First-principles data

HSE06 hybrid DFT predicts that near-interfacial H_i defect in an a-HfO$_{2}$/a-InGa$_{3}$Zn$_{2}$O$_{8}$ stack (distance to interface 1 = 0.9 Å, in a-InGa$_{3}$Zn$_{2}$O$_{8}$, CN(O) = 1 at q = +1, CN(O) = 1 at q = -1) (remark: one site in one model; the H stays a proton, with its electrons on the stack's own atoms; this method missed its lab check) has an isotropic In-115 hyperfine coupling of the atom with the most spin (charge state 0) of 4649.9 MHz.

HSE06 hybrid DFT predicts that missing O atom near the interface of amorphous HfO$_{2}$ with amorphous InGaZn$_{4}$O$_{7}$ (d = 4.0 Å from interface 1 into a-InGaZn$_{4}$O$_{7}$, first shell 1 In / 3 Zn) (remark: one site in one model; this method missed its lab check) has an isotropic In-115 hyperfine coupling of the atom with the most spin (charge state +1) of 2426.1 MHz.